Simulation summary

- Cr₅W₄Nb [P4/mmm, #123]: WC average DOS within approximately ±0.2 eV of the Fermi level 0.677 states/eV per atom